{"compound": "Cl6CsLaMn", "space_group": "P312, #149", "method": "r2SCAN meta-GGA", "largest spin moment on one atom [μB]": 4.583}
{"compound": "silicon(IV) oxide", "space_group": "P1, #1", "system": "O-site F (F(O)) (site 7 of 8), 1 out of 16", "method": "DFT (PBEsol)", "remark": "doubtful", "largest spin moment on one atom [μB]": 0.301}
{"compound": "copper trifluoride", "space_group": "P6322, #182", "system": "neutral missing F atom (v(F)), 24-atom supercell", "method": "MVS", "largest spin moment on one atom [μB]": 1.084}
{"compound": "CsMoO3", "space_group": "P21/m, #11", "method": "r2SCAN meta-GGA", "largest spin moment on one atom [μB]": 0.902}
{"compound": "Cr2O4Ti", "space_group": "C2/c, #15", "method": "r2SCAN meta-GGA", "largest spin moment on one atom [μB]": 3.093}
{"compound": "F2MnS6", "space_group": "C2/m, #12", "method": "r2SCAN+D3(BJ)", "remark": "not the ground state", "largest spin moment on one atom [μB]": 4.397}
{"compound": "O10SrV4", "space_group": "P-1, #2", "method": "DFT (PBEsol)", "largest spin moment on one atom [μB]": 0.448}
{"compound": "Al26P27Te", "space_group": "F-43m, #216", "method": "BLYP", "remark": "doubtful", "largest spin moment on one atom [μB]": 0.032}
{"compound": "ordered BaZr0.5Ti0.5O3", "space_group": "P4mm, #99", "system": "Zr-site Bi (Bi(Zr)), 1 out of 4", "method": "r2SCAN meta-GGA", "largest spin moment on one atom [μB]": 0.171}
{"compound": "Cl5Cs2FIr(100) surface", "space_group": "I4mm, #107", "system": "d_slab = 7.1 Å", "method": "r2SCAN+D3(BJ)", "largest spin moment on one atom [μB]": 0.540}
{"compound": "Zn3Mo2O9", "space_group": "P21/m", "system": "H substituting for O (site 7 of 7), 1 in 18", "method": "DFT (PBEsol)", "remark": "doubtful: two programs disagree under PBEsol", "largest spin moment on one atom [μB]": 0.417}
{"compound": "Cr2ScTe4(001) surface", "space_group": "C2/m, #12", "system": "d_slab = 12.2 Å", "method": "HSE06 hybrid DFT", "largest spin moment on one atom [μB]": 3.715}
{"compound": "KNaSmNbO5", "space_group": "P4/nmm", "method": "DFT (PBEsol)", "largest spin moment on one atom [μB]": 4.991}
{"compound": "FeLiO6Ti2", "space_group": "R3, #146", "method": "r2SCAN meta-GGA", "remark": "not the ground state", "largest spin moment on one atom [μB]": 4.017}
{"compound": "fct CoPt", "system": "Co-site Be (Be(Co)), 1 out of 16", "method": "HISS", "largest spin moment on one atom [μB]": 2.479}
{"compound": "Ba3Ti2MnO9", "space_group": "P-3m1", "method": "HSE06 hybrid DFT", "largest spin moment on one atom [μB]": 2.906}
{"compound": "Sr2GeO4", "space_group": "P21/c", "system": "Bi substituting for Sr (8-fold site), 1 in 8", "method": "DD-RSH-CAM", "remark": "doubtful: differences from other cells or methods may come from unequal k-meshes, smearings or other settings", "largest spin moment on one atom [μB]": 0.203}
{"compound": "MnO6PbZn2", "space_group": "R3, #146", "method": "HSE06 hybrid DFT", "largest spin moment on one atom [μB]": 2.972}
{"compound": "MnO6Sc2Ti", "space_group": "R3, #146", "method": "TASK", "largest spin moment on one atom [μB]": 4.556}
{"compound": "CuMnSe2Tl", "space_group": "I-4m2, #119", "method": "GAM", "remark": "not the ground state", "largest spin moment on one atom [μB]": 4.282}
{"compound": "Sr2MgMoO6", "space_group": "P-1", "system": "Cl substituting for O (site 1 of 3), 1 in 24", "method": "r2SCAN meta-GGA", "largest spin moment on one atom [μB]": 0.475}
{"compound": "ordered CoTeCl0.5Br0.5", "space_group": "Pmm2, #25", "system": "2D form, thickness 1 layer", "method": "HISS", "largest spin moment on one atom [μB]": 0.980}
{"compound": "AlMnS7Y3", "space_group": "P63, #173", "method": "PBEsol+U", "remark": "not the ground state", "largest spin moment on one atom [μB]": 4.503}
{"compound": "ordered Mg0.5Zn1.5SiO4", "space_group": "C2, #5", "system": "neutral missing Si atom (v(Si)), 28-atom supercell", "method": "r2SCAN meta-GGA", "remark": "doubtful", "largest spin moment on one atom [μB]": 0.738}